Relaxed structures from a DFT study of interstitial H in amorphous In-Hf-Zn oxide (In:Hf:Zn = 3:1:2)

They can include metastable forms and reference structures, such as a clean host or a free molecule. Learned potentials proposed many of the starting structures, and made any amorphous part.

A periodic cell (HHf10In30O85Zn20, charge -1), relaxed in r2SCAN:
146
Lattice="12.2257 0 0 0 12.2257 0 0 0 12.2257" pbc="T T T"
O 6.128 2.689 0.036
Hf 6.895 0.668 0.076
Zn 11.389 2.049 0.241
Zn 9.34 6.551 0.426
In 3.104 6.637 0.466
In 6.352 6.617 0.49
O 7.996 5.182 0.671
O 4.786 5.15 0.83
O 10.504 9.449 0.82
O 8.799 11.799 0.795
In 2.867 2.868 0.912
In 0.067 4.781 0.857
O 2.935 0.666 1.084
In 8.273 9.777 1.07
O 8.332 2.144 1.176
O 0.874 2.358 1.166
O 2.071 4.98 1.235
In 2.384 9.786 1.224
O 11.092 6.569 1.327
O 11.329 0.441 1.442
O 6.158 0.469 1.94
O 4.374 10.205 1.884
O 2.916 7.939 2.226
O 0.755 10.672 2.18
Hf 1.042 0.538 2.26
In 8.537 4.038 2.346
In 9.469 0.81 2.427
O 6.311 7.217 2.487
Zn 4.874 8.476 2.622
Zn 11.211 9.898 2.648
In 4.324 12.157 2.634
Zn 5.005 4.665 2.688
O 3.455 3.2 2.888
O 12.089 4.379 2.917
O 7.938 9.559 3.037
Zn 6.63 1.786 3.279
O 9.784 2.712 3.285
O 6.67 3.768 3.348
In 1.953 4.761 3.425
O 9.084 5.86 3.379
In 11.143 6.248 3.538
O 2.509 12.068 3.625
O 10.127 11.292 3.707
In 7.926 7.557 3.764
O 10.757 8.349 3.827
O 3.828 5.663 3.917
O 0.368 1.417 3.993
O 0.892 6.453 4.103
O 8.031 0.753 4.272
O 5.006 1.267 4.264
In 2.417 7.743 4.258
In 11.392 3.116 4.458
O 4.475 8.233 4.565
Hf 8.171 10.8 4.69
Zn 11.198 0.051 4.98
In 3.831 2.803 4.996
Zn 2.023 10.904 5.035
Zn 7.113 4.449 5.148
O 6.207 11.013 5.067
O 1.914 3.677 5.298
O 1.176 9.142 5.337
O 6.924 6.433 5.374
O 11.13 4.898 5.537
O 8.285 8.891 5.515
In 4.766 6.386 5.696
Zn 5.125 9.565 5.695
In 11.198 8.56 5.791
Zn 1.381 1.434 5.895
O 10.589 1.705 5.909
O 5.23 4.161 5.864
O 0.55 11.829 5.976
In 5.096 0.221 6.108
O 8.557 3.582 6.061
Hf 8.473 1.539 6.204
O 2.775 6.847 6.326
O 9.008 11.645 6.314
O 3.249 1.196 6.428
O 3.468 10.423 6.382
O 9.785 7.121 6.722
O 6.543 1.491 6.945
In 1.774 4.886 7.009
Hf 7.663 7.559 6.987
Hf 9.863 4.945 7.073
In 2.266 8.721 7.235
O 6.096 8.791 7.173
H 0.272 6.812 7.355
O 0.152 7.77 7.447
O 1.015 2.4 7.598
O 10.689 9.655 7.561
Zn 0.015 10.917 7.576
Zn 11.388 1.899 7.712
O 7.99 5.56 7.808
In 5.421 4.213 7.921
O 5.301 6.29 7.862
Zn 2.954 11.908 8.014
O 8.691 1.236 8.225
O 3.335 3.856 8.214
O 4.909 11.983 8.221
O 10.524 3.492 8.4
Zn 5.67 10.221 8.385
O 1.67 10.423 8.418
In 9.412 11.356 8.394
O 11.32 0.11 8.478
O 10.961 5.925 8.606
Hf 10.557 7.928 8.83
O 8.405 8.012 8.931
O 7.363 11.152 8.922
Hf 6.559 0.944 9.103
O 2.707 7.989 9.218
Hf 2.119 2.69 9.311
O 5.93 2.951 9.386
In 1.632 6.084 9.595
O 2.218 0.693 9.67
In 4.7 7.214 9.749
Zn 9.484 2.043 9.823
In 8.107 5.888 9.858
O 5.628 9.068 9.939
Zn 0.288 0.289 10.042
O 12.004 8.465 10.047
O 0.565 3.565 10.094
Hf 10.999 4.59 10.21
O 9.656 10.232 10.245
O 8.934 3.972 10.336
In 7.669 9.517 10.374
In 1.642 9.594 10.377
O 7.916 1.2 10.646
O 6.214 5.82 10.62
O 3.416 5.724 10.679
O 9.922 6.562 10.745
O 5.422 0.437 10.833
O 10.876 1.104 10.885
O 3.27 2.794 11.118
In 5.013 4.006 11.14
O 0.237 5.925 11.172
Zn 3.516 0.281 11.289
O 0.389 11.054 11.285
O 3.194 10.536 11.528
Zn 4.988 9.808 11.832
Zn 7.924 3.362 11.862
In 10.624 11.335 11.882
In 11.734 7.903 12.039
O 6.753 10.615 12.038
O 4.72 7.859 12.117
O 1.59 8.265 12.148
O 10.748 3.85 12.169
O 7.96 8.007 12.166

A periodic cell (HHf10In30O85Zn20, charge -1), relaxed in HSE06:
146
Lattice="12.2257 0 0 0 12.2257 0 0 0 12.2257" pbc="T T T"
O 6.131 2.69 0.02
Hf 6.888 0.673 0.077
Zn 11.414 2.057 0.23
Zn 9.341 6.549 0.405
In 3.115 6.635 0.469
In 6.36 6.623 0.487
O 8 5.183 0.691
O 4.796 5.16 0.826
O 10.505 9.461 0.815
O 8.794 11.803 0.801
In 2.846 2.872 0.913
In 0.065 4.818 0.851
O 2.928 0.676 1.087
In 8.276 9.784 1.067
O 8.3 2.145 1.207
O 0.878 2.35 1.183
O 2.065 4.989 1.233
In 2.382 9.772 1.226
O 11.098 6.591 1.307
O 11.324 0.45 1.446
O 6.122 0.467 1.924
O 4.342 10.208 1.908
O 2.902 7.929 2.228
O 0.766 10.677 2.164
Hf 1.038 0.537 2.268
In 9.47 0.82 2.419
In 8.523 4.055 2.371
O 6.312 7.232 2.473
Zn 4.854 8.47 2.624
Zn 11.212 9.909 2.646
In 4.301 12.16 2.629
Zn 4.995 4.67 2.687
O 3.442 3.212 2.881
O 12.089 4.399 2.906
O 7.957 9.556 3.029
Zn 6.626 1.778 3.262
O 9.785 2.724 3.263
O 6.667 3.772 3.358
In 1.95 4.765 3.427
O 9.094 5.895 3.359
In 11.15 6.264 3.525
O 2.5 12.072 3.631
O 10.123 11.31 3.702
In 7.903 7.556 3.759
O 10.812 8.359 3.845
O 3.825 5.662 3.929
O 0.362 1.432 4
O 0.896 6.45 4.098
O 8.032 0.757 4.272
O 4.998 1.268 4.256
In 2.424 7.726 4.265
In 11.381 3.124 4.435
O 4.471 8.223 4.572
Hf 8.178 10.804 4.681
Zn 11.195 0.068 4.983
In 3.823 2.797 4.981
Zn 2.035 10.901 5.054
O 6.216 11.015 5.087
Zn 7.089 4.44 5.171
O 1.935 3.697 5.307
O 1.2 9.124 5.348
O 6.918 6.433 5.38
O 11.114 4.89 5.515
O 8.28 8.884 5.489
In 4.768 6.385 5.705
Zn 5.13 9.561 5.694
In 11.241 8.548 5.8
Zn 1.383 1.422 5.903
O 10.582 1.721 5.901
O 5.207 4.149 5.871
O 0.544 11.817 5.971
In 5.113 0.236 6.104
O 8.546 3.579 6.071
Hf 8.477 1.534 6.21
O 2.785 6.845 6.332
O 9.008 11.642 6.312
O 3.262 1.187 6.408
O 3.472 10.398 6.398
O 9.81 7.13 6.716
O 6.547 1.492 6.949
In 1.802 4.899 7.013
Hf 7.694 7.572 6.974
Hf 9.87 4.942 7.064
In 2.277 8.717 7.243
O 6.099 8.763 7.167
H 0.289 6.811 7.388
O 0.17 7.766 7.46
O 1.017 2.371 7.61
O 10.698 9.646 7.552
Zn 0.017 10.916 7.58
Zn 11.383 1.901 7.707
O 8.014 5.588 7.8
In 5.367 4.184 7.921
O 5.258 6.247 7.876
Zn 2.971 11.896 8.022
O 8.689 1.223 8.228
O 3.311 3.841 8.218
O 4.923 11.97 8.206
O 10.514 3.493 8.399
Zn 5.694 10.204 8.379
O 1.674 10.418 8.426
In 9.412 11.351 8.39
O 11.31 0.106 8.473
O 10.974 5.916 8.589
Hf 10.561 7.91 8.819
O 8.422 8.032 8.919
O 7.367 11.147 8.921
Hf 6.557 0.937 9.105
O 2.709 7.991 9.221
Hf 2.105 2.683 9.323
O 5.913 2.95 9.38
In 1.643 6.091 9.599
O 2.221 0.692 9.686
In 4.704 7.202 9.742
Zn 9.475 2.036 9.829
In 8.102 5.868 9.841
O 5.644 9.042 9.935
Zn 0.279 0.27 10.035
O 0.553 3.555 10.094
O 11.984 8.472 10.054
Hf 11 4.595 10.204
O 8.938 3.971 10.345
O 9.636 10.275 10.257
In 7.677 9.519 10.375
In 1.634 9.59 10.379
O 7.904 1.201 10.646
O 6.226 5.819 10.625
O 3.419 5.743 10.682
O 9.905 6.549 10.718
O 5.418 0.431 10.834
O 10.878 1.102 10.891
O 3.261 2.833 11.13
In 5.018 4.006 11.148
O 0.236 5.934 11.154
Zn 3.511 0.26 11.299
O 0.372 11.038 11.275
O 3.187 10.516 11.534
Zn 4.992 9.793 11.815
Zn 7.932 3.369 11.883
In 10.618 11.345 11.883
In 11.741 7.925 12.037
O 6.76 10.603 12.034
O 4.725 7.854 12.134
O 1.588 8.265 12.148
O 10.774 3.861 12.165
O 7.967 8.015 12.173

A periodic cell (HHf10In30O85Zn20, charge -1), relaxed in r2SCAN:
146
Lattice="12.2257 0 0 0 12.2257 0 0 0 12.2257" pbc="T T T"
Hf 6.9 0.735 0.001
Zn 11.464 2.101 0.11
O 10.638 3.896 0.052
Zn 9.394 6.554 0.447
O 4.805 8.025 0.386
In 6.388 6.633 0.505
In 3.139 6.692 0.5
O 8.034 5.221 0.742
O 4.782 5.154 0.818
O 10.554 9.469 0.766
O 8.805 11.829 0.786
In 2.904 2.965 0.883
In 0.087 4.734 0.866
O 2.928 0.763 1.006
In 8.306 9.812 1.048
O 8.271 2.182 1.2
O 0.873 2.505 1.175
In 2.405 9.792 1.23
O 2.067 5.066 1.299
O 11.175 6.624 1.285
O 11.355 0.505 1.361
O 6.089 0.56 1.835
O 4.299 10.22 2.063
O 0.791 10.754 2.114
Hf 1.045 0.616 2.203
O 2.746 7.928 2.261
In 9.503 0.854 2.38
In 8.531 4.071 2.438
Zn 4.875 8.398 2.53
O 6.246 6.91 2.577
Zn 11.283 9.947 2.592
In 4.292 12.215 2.584
Zn 5.096 4.842 2.739
O 3.487 3.205 2.87
O 12.079 4.496 2.974
O 7.933 9.417 2.984
Zn 6.625 1.76 3.272
O 9.806 2.732 3.304
O 6.674 3.759 3.433
In 1.965 4.699 3.436
O 9.195 5.88 3.426
In 11.215 6.399 3.407
O 10.145 11.29 3.599
O 2.486 12.22 3.595
In 7.837 7.43 3.785
O 10.944 8.432 3.826
O 0.316 1.423 3.924
O 3.762 5.665 3.958
O 8.059 0.68 4.197
O 5.015 1.19 4.265
In 2.537 7.679 4.286
In 11.429 3.117 4.468
O 0.864 6.407 4.47
O 4.635 8.081 4.513
Hf 8.247 10.71 4.615
Zn 11.223 0.011 4.909
In 3.78 2.722 4.947
Zn 2.114 10.96 4.962
O 6.323 10.906 5.077
O 1.831 3.635 5.301
O 1.313 9.168 5.277
Zn 7.002 4.276 5.353
O 6.963 6.301 5.46
O 8.292 8.799 5.463
Zn 5.286 9.407 5.635
In 4.787 6.259 5.785
In 11.522 8.414 5.782
Zn 1.371 1.457 5.901
O 10.606 1.651 5.874
O 5.117 4.026 5.924
O 11.39 4.693 5.859
O 0.59 11.825 5.891
In 5.033 0.032 6.055
Hf 8.491 1.414 6.143
O 8.576 3.488 6.115
O 3.631 10.383 6.166
O 9.115 11.536 6.239
O 2.839 6.914 6.345
O 3.254 1.151 6.432
In 1.105 5.507 6.495
O 9.919 7.04 6.689
O 6.587 1.214 6.859
Hf 7.801 7.507 6.957
Hf 9.859 4.814 7.162
O 6.084 8.572 7.244
In 2.342 8.83 7.178
O 0.358 7.468 7.384
O 10.887 9.561 7.505
Zn 0.119 10.941 7.519
Zn 11.374 1.822 7.671
O 1.032 2.197 7.707
O 8.084 5.592 7.867
O 5.14 5.958 7.882
In 4.61 3.879 8.014
Zn 2.963 0.015 8.153
O 8.728 1.104 8.159
O 4.905 11.861 8.222
In 9.499 11.241 8.328
O 1.654 4.883 8.435
Zn 5.655 10.093 8.38
O 1.82 10.579 8.363
O 11.355 0.043 8.464
O 10.478 3.35 8.488
O 10.987 5.78 8.641
Hf 10.736 7.801 8.674
O 7.404 11.012 8.824
H 7.196 3.433 8.908
O 8.559 8.028 8.875
Hf 6.633 0.76 8.992
O 6.361 2.965 9.067
O 2.838 8.165 9.139
Hf 1.907 2.974 9.32
In 4.762 7.171 9.495
In 1.58 6.523 9.712
O 2.247 0.9 9.786
Zn 9.482 1.982 9.767
In 8.162 6.01 9.9
O 0.03 8.273 9.92
Zn 0.326 0.383 10.015
O 5.686 8.963 10
O 9.722 10.222 10.228
O 8.894 4.037 10.324
Hf 10.981 4.53 10.283
In 1.749 9.725 10.328
O 0.318 3.221 10.396
In 7.752 9.482 10.356
O 7.964 1.069 10.559
O 6.247 5.924 10.645
O 5.429 0.495 10.749
O 3.431 6.009 10.706
O 10.009 6.614 10.775
O 10.844 1.065 10.862
O 3.203 3.103 11.08
In 5.01 4.153 11.093
O 0.259 5.819 11.182
O 0.398 11.059 11.188
Zn 3.527 0.342 11.266
O 3.271 10.577 11.555
Zn 5.045 9.804 11.8
In 10.64 11.369 11.845
Zn 8.005 3.454 11.92
O 6.188 2.767 12.037
In 11.758 7.936 11.958
O 6.794 10.639 11.976
O 1.634 8.306 12.067
O 7.999 8.01 12.172

A periodic cell (HHf10In30O85Zn20, charge -1), relaxed in HSE06:
146
Lattice="12.2257 0 0 0 12.2257 0 0 0 12.2257" pbc="T T T"
Zn 11.465 2.102 0.112
O 10.656 3.899 0.052
Zn 9.389 6.545 0.436
O 4.795 8.021 0.384
In 3.14 6.694 0.517
In 6.393 6.651 0.513
O 4.796 5.182 0.831
O 8.028 5.222 0.771
O 10.558 9.471 0.752
O 8.805 11.827 0.786
In 2.869 2.949 0.891
In 0.086 4.748 0.869
O 2.908 0.763 1.009
In 8.308 9.815 1.04
O 8.241 2.182 1.225
O 0.861 2.502 1.193
In 2.4 9.783 1.229
O 2.064 5.066 1.305
O 11.177 6.631 1.276
O 11.346 0.505 1.363
O 6.047 0.564 1.814
O 4.267 10.227 2.077
O 0.795 10.753 2.098
Hf 1.034 0.609 2.211
O 2.736 7.925 2.266
In 9.498 0.856 2.372
In 8.519 4.079 2.461
Zn 4.864 8.409 2.537
O 6.279 6.986 2.564
Zn 11.274 9.954 2.586
In 4.27 12.217 2.582
Zn 5.064 4.785 2.735
O 3.492 3.212 2.861
O 12.086 4.511 2.975
O 7.987 9.429 2.978
Zn 6.621 1.745 3.255
O 9.814 2.741 3.277
O 6.671 3.756 3.442
In 1.968 4.701 3.442
O 9.207 5.895 3.426
In 11.223 6.41 3.391
O 10.153 11.305 3.603
O 2.474 12.216 3.596
In 7.853 7.442 3.786
O 10.985 8.429 3.834
O 0.311 1.437 3.928
O 3.764 5.66 3.958
O 8.067 0.684 4.192
O 5.004 1.191 4.259
In 2.529 7.672 4.289
In 11.418 3.123 4.452
O 0.865 6.399 4.472
O 4.609 8.08 4.523
Hf 8.254 10.715 4.611
Zn 11.232 0.03 4.912
In 3.79 2.727 4.951
Zn 2.125 10.963 4.988
O 6.326 10.909 5.062
O 1.861 3.64 5.294
O 1.327 9.158 5.294
Zn 6.992 4.285 5.365
O 8.295 8.794 5.449
O 6.954 6.311 5.455
Zn 5.287 9.41 5.626
In 4.781 6.265 5.781
In 11.538 8.41 5.785
Zn 1.384 1.463 5.907
O 10.604 1.665 5.871
O 5.103 4.035 5.939
O 11.408 4.664 5.873
O 0.596 11.83 5.897
In 5.046 0.035 6.048
Hf 8.499 1.408 6.147
O 8.573 3.487 6.112
O 3.638 10.381 6.185
O 9.115 11.536 6.24
O 2.834 6.908 6.344
O 3.271 1.152 6.424
In 1.11 5.503 6.497
O 9.922 7.033 6.684
O 6.598 1.197 6.847
Hf 7.806 7.508 6.952
Hf 9.863 4.808 7.158
O 6.104 8.584 7.226
In 2.349 8.817 7.183
O 0.353 7.456 7.373
O 10.893 9.554 7.495
Zn 0.122 10.942 7.523
Zn 11.378 1.833 7.67
O 1.037 2.205 7.71
O 8.09 5.595 7.863
O 5.139 5.985 7.882
In 4.625 3.91 8.032
Zn 2.977 0.001 8.151
O 8.727 1.095 8.161
O 4.919 11.86 8.212
In 9.501 11.243 8.327
O 1.654 4.893 8.437
Zn 5.676 10.09 8.377
O 1.821 10.559 8.368
O 11.35 0.046 8.457
O 10.464 3.349 8.495
O 10.982 5.771 8.637
Hf 10.741 7.786 8.655
O 7.414 11.008 8.828
H 7.206 3.406 8.91
O 8.569 8.023 8.873
Hf 6.636 0.756 8.987
O 6.367 2.946 9.027
O 2.827 8.149 9.141
Hf 1.912 2.979 9.32
In 4.757 7.164 9.511
In 1.584 6.511 9.727
O 2.253 0.906 9.78
Zn 9.48 1.971 9.773
In 8.157 5.994 9.888
O 0.021 8.257 9.923
Zn 0.325 0.377 10.008
O 5.695 8.945 9.989
O 9.705 10.247 10.228
O 8.892 4.035 10.337
Hf 10.976 4.531 10.286
In 1.739 9.712 10.329
O 0.318 3.225 10.384
In 7.758 9.479 10.352
O 7.951 1.074 10.559
O 6.253 5.919 10.655
O 3.43 6.023 10.726
O 5.428 0.482 10.751
O 9.994 6.592 10.77
O 10.848 1.059 10.869
O 3.192 3.125 11.105
In 4.99 4.172 11.132
O 0.257 5.819 11.183
O 0.384 11.044 11.164
Zn 3.522 0.325 11.265
O 3.26 10.56 11.553
Zn 5.045 9.79 11.783
In 10.638 11.369 11.839
Zn 7.994 3.466 11.938
O 6.181 2.773 12.013
In 11.759 7.938 11.955
O 6.801 10.622 11.972
O 1.623 8.306 12.074
Hf 6.889 0.739 12.22
O 8.003 8.016 12.171
